DFT results

Formula  Space group  System  Method  Remark  Result
triclinic BaAu2HfSe3S  #1  in the BaAg2HfSe3S lattice  DD-RSH-CAM  -  theoretical smallest direct gap 1.801 eV
La2PtGa  P4/mmm  -  PBEsol+SOC  doubtful  density of states within about 0.2 eV of the Fermi level 0.620 states/eV per atom